Computed values

We ran RPBE+D4 on interstitial O at the coincidence interface of Pnma NiSi(010) with two sheets of graphene (one solute atom per 1.13 nm², matched at 4:21 surface cells, rotated by 12.6°, graphene strained by 2.4% and 1%) (remark: the same calculation in r2SCAN missed its lab check; an idealized interface, with no sites tried inside the graphene) and found that its Rice-Wang embrittlement energy per solute atom, signed negative for embrittlers and positive for cohesion enhancers, solute ending up on the NiSi fracture surface is -0.23 eV.
We ran r2SCAN+rVV10 on the P21/c monoclinic phase of Hf0.5Zr0.5O2 with Al dopants at 18.8% of cation sites and charge-neutralizing O vacancies at 4.69% of sites (stress-free, one quasi-random Hf13Zr13Al6O61 cell) (remark: not checked against measurements) and found that its bulk modulus (Voigt–Reuss–Hill average) is 174 GPa and its shear modulus G (VRH) is 78 GPa.
When the reaction Ru(chd)(CO)3* → Ru(cyclo[CH2CHCHCHCHCH])(CO)3* + H* on Ru(0001) precovered with 10.1 H per nm² (1.59 nm² cell, chd: 1,3-cyclohexadiene) is calculated with RPBE//rev-vdW-DF2 (remark: the search may have missed a lower arrangement of the layer), the intrinsic activation energy of the surface step, from the adsorbed reactant is 1.19 eV, the E_TS relative to the gas-phase reactant is 0.70 eV and the transition-state destabilisation relative to the clean surface, both energies referenced to the gas (positive = less stable) is 0.97 eV.
We ran PBEsol ΔSCF on r2SCAN+rVV10 geometries on a Hf atom (bonded to 4 Br, and to 3 O of the surface) of intact adsorbed HfBr4 on 4H-SiC(0001) with a monolayer of OH (one on each top Si site) (coverage 1.02 per nm²) (remark: not checked against measurements; an idealized termination; less sure for a transition metal in a compound) and found that its Hf 4f7/2 chemical shift referenced to the hafnium atom bonded to 4 Br in the free HfBr4 molecule is -2.10 eV.
We ran B2GP-PLYP-D3(BJ)//ωB97X-D3(BJ) on the gas-phase dissociative electron attachment e⁻ + GeMe3(tBu) → GeMe3⁻ + tBu (remark: not checked against measurements) and found that its minimum energy thermochemically required for the reaction at 0 K is 1.95 eV.
When an O vacancy with added 2 F near the interface of amorphous Al2O3 on bixbyite In2O3(001) (0.0 Å into the bixbyite In2O3 from interface 1) is calculated with HISS (remark: one site in one model; shallow levels aren't counted), the most stable charge state from the valence-band maximum to the conduction-band minimum of bixbyite In2O3 is 0.00 e.
We ran PBE0-D3(BJ)/SMD//B3LYP-D4 with no outer waters on the aqueous conversion of [Cd(H2O)7]²⁺ (capped trigonal prismatic, singlet) to [Cd(H2O)6]²⁺ (octahedral, singlet) (balanced by liquid water) (remark: not checked against measurements) and found that its standard Gibbs energy change at 25 °C is -9.8 kJ/mol.
We ran r²SCAN on interstitial H in amorphous Ga-Zn-O with an Ga/Zn atomic ratio of 5/1 (charge +1, as a hydroxyl whose O is bonded to Ga at 1.87 Å, Ga at 1.96 Å, with the next O 1.72 Å from H) (remark: a learned potential made the glass; this method's wavenumbers just missed their lab check) and found that its harmonic O–H bond-stretching wavenumber is 3291 cm^-1, its O–H distance is 0.984 Å and its q_Bader(H) is 0.62 e.
When wurtzite-structure AlN with 6.25% cation-site occupancy by silicon and 2.08% charge-compensating metal-site vacancies ((0001) film at +1% biaxial strain, one quasi-random Al44Si3N48 cell, single domain) is calculated with r²SCAN (remark: not checked against measurements), the e33 is 1.65 C m⁻², the e31 is -0.50 C m⁻², the e15 is -0.24 C m⁻² and the e31,f is -0.98 C m⁻².
We ran r2SCAN+rVV10 on SiH2I2 adsorbed on amorphous SiO2 with 4.1 Si-CH3 per nm² (coverage 0.69 per nm², intact) (remark: one small patch, and a learned potential made the glass) and found that its deformation energy of the surface is 0.01 eV, its adsorbate preparation energy is 0.00 eV, its interaction energy (E_int) of the distorted fragments, adsorbate and surface is -0.53 eV, its non-local dispersion part of the adsorption energy is -0.35 eV, its ΔZPE_ads is 0.01 eV and its top harmonic vibrational wavenumber of the adsorbate is 2278 cm^-1.
When the gas-phase electron-impact dissociative ionization e + VO(OH) → VO⁺ + OH + 2e is calculated with PBE0-D3(BJ)//ωB97X-D3(BJ) (remark: not checked against measurements), the minimum energy thermochemically required for the reaction at 0 K is 11.72 eV.
We ran ωB97M-V//ωB97X-D3(BJ) on gaseous C2F3 (name: trifluorovinyl radical) (remark: a ground state's spin is unsure) and found that its ΔE_relax (cation, neutral geometry → cation geometry) is -0.55 eV.
We ran one-shot HSE06 on r2SCAN+rVV10 orbitals and geometries on a polar o-phase (Pca21) HfO2 (100) film with 3 layers of metal ions and vacuum on both sides (polar axis c, bare) (remark: not checked against measurements; it may have no barrier to the lower form; only metastable; the k-mesh can miss a band edge) and found that its ionisation energy (mean of both faces) is 7.66 eV, its mean of the top- and bottom-surface EAs is 2.90 eV and its calculated electronic band gap (counting any surface states) is 4.76 eV.
We ran r²SCAN on germanium on the zirconium site in m-zirconium oxide (net spin 1 μB at charge +1 and 0 μB at charge 0) and found that its ΔQ (+1/0) is 1.94 amu^½ Å and its largest atomic displacement between the +1 and 0 charge states is 0.15 Å.
When copper on the tungsten site in trigonal tungsten hemicarbide (W2C) in P-31m is calculated with r²SCAN, the net Bader charge of copper is 0.29 e, the Cu magnetic moment is 0.0 μB, the relaxation volume ΔV_rel is -1.4 Å³, the minimum Cu-C distance is 2.10 Å and the minimum Cu-W distance is 2.70 Å.
We ran PBE0-D3(BJ) on the gas-phase reaction WOF4(PH3) → WOF4 + PH3 (remark: this method missed its lab check) and found that its DH_298 (bond dissociation enthalpy) is 44.3 kJ/mol and its reaction entropy at 298 K and 1 bar is 119 J/(mol K).